Simulation summary

* Fe2Ni (P-3m1), -0.75% biaxial strain in the (10-10) plane: MEAM (force field) energy difference ΔE with respect to the unstrained lattice 1.093 meV atom⁻¹, average in-plane normal stress (+ tensile, − compressive) -2.009 GPa
* monoclinic Hf$_{2}$WMoN$_{4}$ (#12), -1.2% uniaxial strain along [010]: r²SCAN distance from nitrogen to the furthest atom in its first coordination sphere 2.262 Å, mean ε$_{trans}$ 0.298 %
* tetragonal Hf$_{2}$Zr$_{4}$Ni$_{3}$Pt$_{3}$Ge$_{6}$ (#115), +2.25% shear strain between [100] and [001]: GGA-PBEsol conduction-band effective mass 0.60 m0
* tetragonal EuNi$_{2}$Ge$_{2}$ (#139), -1.5% uniaxial strain along [110]: GGA-PBE cell length a 4.114 Å, c-axis length 10.12 Å, crystal density 8.044 g/cm³, mean NN distance 2.535 Å, min. Eu–1NN distance 3.178 Å, distance from europium to the furthest atom in its first coordination sphere 3.260 Å; vs experimental value: unstrained EuNi2Ge2 (CeAl2Ga2 type, I4/mmm): a = 4.133, c = 10.126 Å